DFT results

## ordered PbMg0.5Zn1.5S3 (Pm)
HSE06 results
calculated energy gap: 2.30 eV

## Zr5Mo2 (I4/mmm)
PBEsol results
bulk modulus K: 122 GPa

## SrFeAl2 (Cmcm)
r2SCAN results
remark: not the ground state
ΔHf: -0.09 eV atom⁻¹

## Rb2NiBrCl2I (Amm2)
PBEsol results
remark: doubtful
hole effective mass mh* harmonically averaged over directions: 3.815 mₑ

## MgTl2P2 (P63/mmc)
PBEsol results
elastic stiffness constant C33: 103.3 GPa
elastic stiffness constant C44: 13.83 GPa
Hill-averaged Poisson ratio: 0.314
longitudinal wave speed cL in a polycrystal: 3.407 km s⁻¹
polycrystalline transverse sound velocity: 1.773 km s⁻¹
Debye temperature derived from elastic moduli: 205.6 K

## Ag2AuSbTe4 (I-42m)
r2SCAN results
calculated energy gap: 0.00 eV

## HfAu2 (I4/mmm)
PET-OMAD-S (machine-learned potential) results
ΔHf: -0.62 eV atom⁻¹

## MgPb3SnTe5 (R3m), R3m order with 7% unlike pairs
MACE-MPA-0 (machine-learned potential) results
volume: 33.2 A^3/atom

## Cs2GeClBr3 (Immm)
PET-OMAD-S (machine-learned potential) results
bulk modulus K: 18 GPa

## Ir4Ru5 (I4/mmm)
mBEEF results
electronic density of states near the Fermi level (within about 0.2 eV): 0.970 states/eV per atom

## MoP2 (Cmc21), at 3 GPa
PBEsol results
volume: 14.1 A^3/atom

## Ba2ZnO3 (Immm)
GLLB-SC results
remark: doubtful
hole effective mass mh* harmonically averaged over directions: 1.728 mₑ